crystal & space group & method & Cu 3d orbital occupancy per atom & occupied Cu 3d band center relative to the valence band maximum [eV] & Se 4p orbital occupancy per atom & occupied Se 4p band center relative to the valence band maximum [eV] \\
\hline
Cu$_2$SrSe$_2$ & I4/mmm, tetragonal & DFT (r2SCAN) & 9.8 & -2.07 & 5.2 & -3.67 \\